Calculated properties

Formula & System & Theory & Remark & Result \\
\hline
glassy La2Si2O7 & reaction Si-O + HCl → Si-Cl + H-O of one molecule with one Si-O bond, at one 1.6 Å bond picked for a low transition state, with the attacked Si bonded to 4 O, and the leaving O to 1 Si and 2 La at angles of 95° and 116° to the bond, in the product & r²SCAN+rVV10 & a learned potential made the glass; other bonds change too; the molecule falls apart with no barrier; the attacked bond doesn't fully break & Bader atomic charge Q of the attacked silicon centre 3.18 e; net atomic charge of the leaving O from Bader analysis -1.47 e; Bader charge of the molecule-derived Cl -0.74 e; AIM charge on the hydrogen atom being transferred 0.65 e \\
amorphous SiO2 with one OH group to six Si (modelled as Si36O75H6) & reaction Si-OH + CH3OH → Si-OCH3 + H2O of one molecule with one Si-OH bond, at one 1.62 Å bond picked for a low product, with the attacked Si bonded to 4 O, and the leaving O to 1 H and 1 Si at an angle of 115° to the bond, with the molecule beside it, before it reacts & r²SCAN+rVV10 & the glass is a bond-switching model & Bader atomic charge Q of the attacked silicon centre 3.26 e; net atomic charge of the leaving O from Bader analysis -1.49 e; Bader charge of the molecule-derived O -1.16 e; AIM charge on the hydrogen atom being transferred 0.62 e \\
a-Si:H with C_H = 10 at.% (simulation cell: H12Si108) & reaction Si-H + HBr → Si-Br + H2 of one molecule with one Si-H bond, at one 1.5 Å bond picked as typical, with the attacked Si bonded to H at 1.50, Si at 2.33, Si at 2.35 and Si at 2.48 Å, and the leaving H to 1 Si, in the product & r²SCAN+rVV10 & a learned potential made the glass & Bader atomic charge Q of the attacked silicon centre 0.31 e; Bader charge of the molecule-derived Br -0.65 e \\
amorphous SiBCN (hydrogen content 8 at.%, cell composition Si28B24N54C8H10) & reaction Si-N + CH3OH → Si-OCH3 + H-N of one molecule with one Si-N bond, at one 1.79 Å bond picked as typical, with the attacked Si bonded to 4 N, and the leaving N to 3 Si at angles of 114° and 132° to the bond, before the molecule comes & r²SCAN+rVV10 & the glass is a bond-switching model & Bader atomic charge Q of the attacked silicon centre 3.10 e; net atomic charge of the leaving N from Bader analysis -2.32 e \\
amorphous SiOCN with 11% H (modelled as Si40O40N18C10H14) & reaction Si-C + HBr → Si-Br + H-C of one molecule with one Si-C bond, at one 1.84 Å bond picked as typical, with the attacked Si bonded to 1 O and 3 C, and the leaving C to 2 H and 2 Si at angles of 105°, 109° and 114° to the bond, at the transition state & r²SCAN+rVV10 & the glass is a bond-switching model; the highest of 2 saddles; a higher saddle may lie on the way & Bader atomic charge Q of the attacked silicon centre 2.63 e; net atomic charge of the leaving C from Bader analysis -0.77 e; Bader charge of the molecule-derived Br -0.66 e; AIM charge on the hydrogen atom being transferred 0.03 e \\
glassy HfSiO4 & reaction Si-O + HCl → Si-Cl + H-O of one molecule with one Si-O bond, at one 1.65 Å bond picked as typical, with the attacked Si bonded to 4 O, and the leaving O to 1 Si and 2 Hf at angles of 95° and 127° to the bond, before the molecule comes & r²SCAN+rVV10 & a learned potential made the glass & Bader atomic charge Q of the attacked silicon centre 3.23 e; net atomic charge of the leaving O from Bader analysis -1.50 e \\
CH2-bridged OSG (SiCOH) with CH2 at 25% of the bridging sites (modeled as Si32C16O48H32) & reaction Si-O + H2S → Si-SH + H-O of one molecule with one Si-O bond, at one 1.62 Å bond picked as typical, with the attacked Si bonded to 4 O, and the leaving O to 2 Si at an angle of 136° to the bond, at the transition state & r²SCAN+rVV10 & the glass is a bond-switching model; leaves out any barrier to the bond's final parting & Bader atomic charge Q of the attacked silicon centre 3.18 e; net atomic charge of the leaving O from Bader analysis -1.53 e; Bader charge of the molecule-derived S -0.53 e; AIM charge on the hydrogen atom being transferred 0.63 e \\
Si40O70 model of amorphous SiOₓ with x = 1.75 & reaction Si-Si + HCl → Si-Cl + H-Si of one molecule with one Si-Si bond, at one 2.29 Å bond picked as typical, with the attacked Si bonded to 3 O and 1 Si, and the leaving Si to 3 O and 1 Si at angles of 108°, 109° and 111° to the bond, at the transition state & r²SCAN+rVV10 & the glass is a bond-switching model; other bonds change too & Bader atomic charge Q of the attacked silicon centre 3.16 e; net atomic charge of the leaving Si from Bader analysis 3.16 e; Bader charge of the molecule-derived Cl -0.71 e; AIM charge on the hydrogen atom being transferred -0.79 e \\
glassy TiSi2O6 & reaction Si-O + H2O → Si-OH + H-O of one molecule with one Si-O bond, at one 1.61 Å bond picked for a low transition state, with the attacked Si bonded to 4 O, and the leaving O to 1 Si and 2 Ti at angles of 111° and 138° to the bond, with the molecule beside it, before it reacts & r²SCAN+rVV10 & a learned potential made the glass; other bonds change too & Bader atomic charge Q of the attacked silicon centre 3.25 e; net atomic charge of the leaving O from Bader analysis -1.44 e; Bader charge of the molecule-derived O -1.32 e; AIM charge on the hydrogen atom being transferred 0.68 e \\
borosilicate glass with four B to 15 Si (modelled as Si30B8O72) & reaction Si-O + H2 → Si-H + H-O of one molecule with one Si-O bond, at one 1.63 Å bond picked as typical, with the attacked Si bonded to 4 O, and the leaving O to 2 Si at an angle of 126° to the bond, in the product & r²SCAN+rVV10 & the glass is a bond-switching model & Bader atomic charge Q of the attacked silicon centre 3.12 e; net atomic charge of the leaving O from Bader analysis -1.47 e; Bader charge of the molecule-derived attacking H -0.65 e; AIM charge on the hydrogen atom being transferred 0.66 e \\
glassy Si4O5N2 & reaction Si-N + HCl → Si-Cl + H-N of one molecule with one Si-N bond, at one 1.75 Å bond picked for a low transition state, with the attacked Si bonded to 2 O and 2 N, and the leaving N to 3 Si at angles of 115° and 129° to the bond, before the molecule comes & r²SCAN+rVV10 & a learned potential made the glass & Bader atomic charge Q of the attacked silicon centre 3.17 e; net atomic charge of the leaving N from Bader analysis -2.30 e \\
bond-switching model of amorphous SiO2 at normal density & reaction Si-O + H2 → Si-H + H-O of one molecule with one Si-O bond, at one 1.64 Å bond picked for a low product, with the attacked Si bonded to 4 O, and the leaving O to 2 Si at an angle of 143° to the bond, before the molecule comes & r²SCAN+rVV10 & the glass is a bond-switching model & Bader atomic charge Q of the attacked silicon centre 3.26 e; net atomic charge of the leaving O from Bader analysis -1.63 e \\
glassy Hf2Si2O5N2 & reaction Si-O + H2 → Si-H + H-O of one molecule with one Si-O bond, at one 1.63 Å bond picked as typical, with the attacked Si bonded to 1 O and 3 N, and the leaving O to 2 Si at an angle of 132° to the bond, at the transition state & r²SCAN+rVV10 & a learned potential made the glass; the highest of 2 saddles; the attacked bond doesn't fully break; a higher saddle may lie on the way; the search may have missed a lower form & Bader atomic charge Q of the attacked silicon centre 3.06 e; net atomic charge of the leaving O from Bader analysis -1.52 e; Bader charge of the molecule-derived attacking H -0.70 e; AIM charge on the hydrogen atom being transferred 0.65 e \\
H-free amorphous silicon oxycarbide with 9 at.% C (Si42C10O64 model) & reaction Si-O + HBr → Si-Br + H-O of one molecule with one Si-O bond, at one 1.63 Å bond picked as typical, with the attacked Si bonded to 4 O, and the leaving O to 2 Si at an angle of 134° to the bond, in the product & r²SCAN+rVV10 & the glass is a bond-switching model; the attacked bond doesn't fully break & Bader atomic charge Q of the attacked silicon centre 3.14 e; net atomic charge of the leaving O from Bader analysis -1.53 e; Bader charge of the molecule-derived Br -0.67 e; AIM charge on the hydrogen atom being transferred 0.68 e \\
amorphous Si28B6P4O75 (BPSG, 3 B : 2 P : 14 Si) & reaction Si-O + HBr → Si-Br + H-O of one molecule with one Si-O bond, at one 1.6 Å bond picked for a low product, with the attacked Si bonded to 4 O, and the leaving O to 1 B and 1 Si at an angle of 140° to the bond, before the molecule comes & r²SCAN+rVV10 & the glass is a bond-switching model & Bader atomic charge Q of the attacked silicon centre 3.28 e; net atomic charge of the leaving O from Bader analysis -1.62 e \\
low-k organosilicate glass (SiCOH) with a 1:1 CH3:Si ratio (Si22C22O33H66 supercell) & reaction Si-O + CH3OH → Si-OCH3 + H-O of one molecule with one Si-O bond, at one 1.63 Å bond picked for a low product, with the attacked Si bonded to 4 O, and the leaving O to 2 Si at an angle of 128° to the bond, at the transition state & r²SCAN+rVV10 & the glass is a bond-switching model & Bader atomic charge Q of the attacked silicon centre 3.25 e; net atomic charge of the leaving O from Bader analysis -1.55 e; Bader charge of the molecule-derived O -1.30 e; AIM charge on the hydrogen atom being transferred 0.64 e \\